Computed values

Formula; Symmetry; Theory; Result
Mg₃Ir; Pnma; r2SCAN; "average Bader volume per Mg atom 7.4 Å^3; average Bader volume per Ir atom 53.4 Å^3"
BaInBi₂; P4/nmm; r²SCAN+rVV10; "average Bader volume per Ba atom 29.0 Å^3; average Bader volume per In atom 27.3 Å^3; average Bader volume per Bi atom 41.5 Å^3"
La₅Co₆; Cmmm; r2SCAN; "average Bader volume per La atom 26.0 Å^3; average Bader volume per Co atom 21.1 Å^3"
C₁₀H₁₄N₄O₂; Cc; r²SCAN+rVV10; "average Bader volume per C atom 9.3 Å^3; average Bader volume per H atom 5.6 Å^3; average Bader volume per O atom 16.6 Å^3; average Bader volume per N atom 11.0 Å^3"
ScPtSi₃; Cmmm; r2SCAN; "average Bader volume per Sc atom 11.6 Å^3; average Bader volume per Pt atom 26.5 Å^3; average Bader volume per Si atom 15.4 Å^3"
CrRhAs2; Pmn21; r2SCAN; "average Bader volume per Cr atom 10.6 Å^3; average Bader volume per Rh atom 16.1 Å^3; average Bader volume per As atom 18.2 Å^3"
Ag₃Zn₃In; P6₃/m; r2SCAN; "average Bader volume per Ag atom 18.4 Å^3; average Bader volume per Zn atom 14.3 Å^3; average Bader volume per In atom 18.2 Å^3"
Ta₈CN₇; Fm3̄m; r2SCAN; "average Bader volume per Ta atom 10.9 Å^3; average Bader volume per C atom 10.5 Å^3; average Bader volume per N atom 10.5 Å^3"